First-principles data

PET-OMat-S+D3(BJ) (machine-learned potential) run on ferroelectric LiNbO3 in R3c, (11-20) slab, 7.7-Å-thick slab finished: surface energy σ = 1.4 J/m2
PBEsol run on Sr-Pt-In compound SrPtIn2 in Cmcm, (001) slab, 8.0-Å-thick slab (remark: doubtful: it includes the strain energy of another functional's geometry) finished: surface energy σ = 1.1 J/m2
LDA run on delta-Pd2Al3 in P-3m1, (0001) slab, 15.7-Å-thick slab (remark: doubtful: it includes the strain energy of another functional's geometry) finished: surface energy σ = 1.7 J/m2
PBEsol run on In2AsSb in P3m1, (11-20) slab, 6.7-Å-thick slab finished: surface energy σ = 0.4 J/m2